Simulation summary

trigonal BaSc3Al8 (space group P3m1) / PBEsol / minimum optical phonon frequency ω_min at the Γ point (imaginary modes negative) 105.7 cm^-1 / e-ph resistivity at 300 K (I ∥ ab) 55.66 uOhm cm / ρph(300 K) along c 42.36 uOhm cm / electron-phonon coupling parameter 0.492 / 300 K electron mean free path 3.975 nm
LuInGa2N4 (space group P3m1) / PBEsol / volume per atom 13.6 A^3/atom